First-principles data

Compound, Space group, Functional, Remark, E_f [eV per atom]
monoclinic Ag3Pd4Ta2, C2/m, mBEEF, doubtful: it includes the strain energy of another functional's geometry, -0.17
InGa3AsSb3, Cm, HSE06 hybrid DFT, doubtful: it includes the strain energy of another functional's geometry, 0.02
monoclinic Hg3Cd3SeTe5, Cm, GGA-PBEsol, -, -0.27
monoclinic Nb2ZrHfN4, C2/m, HSE06 hybrid DFT, -, -1.47